Computed values

the gas-phase reaction Hf(NEtMe)4 + HF → HfF(NEtMe)3 + HNEtMe by transition-state theory on r2SCAN-D4//PBE0-D3(BJ) (remark: not checked against measurements; the reactants first form a complex; a lower saddle may have been missed; the barrier from the reactants' complex may be much higher) => log10 of the rate per molecule in s⁻¹ under 100 Pa of the co-reactant (400 °C) 6.4
clean (110) surface of molybdenum, O atom (in MoO2; bonded to Mo, and to 3 Mo of the surface) of the adsorbed product of the step MoO2Cl* → MoO2* + Cl* (earlier: MoO2Cl2 dissociates at its bond to Cl), adsorbate coverage of 0.89 per nm² by r2SCAN ΔSCF on r2SCAN+rVV10 geometries (remark: its lab check passed, but had no case like this; the product may have lower forms) => core-level O 1s binding energy (from the Fermi level, calibrated to one measured line) 530.85 eV
antimony cluster (n = 3) on a graphene support, not reacted with the substrate by r2SCAN+rVV10 (remark: this method missed its lab check) => energy of the heaped or upright form less the flat-lying form 0.13 eV
alpha-quartz O2Si (P3_221), H in an interstitial position adjacent to As on the Si site, M_tot = 1 μ_B at q = +1, M_tot = 0 μ_B at q = 0, metastable state at q = +1 by HSE (remark: it has rearranged away from the named sites; one charge is never the lowest (negative U); from an extrapolated curve; such barriers missed their lab check, and real ones can be far lower) => classical capture barrier from the configuration-coordinate curves (hole capture at charge 0) 0.01 eV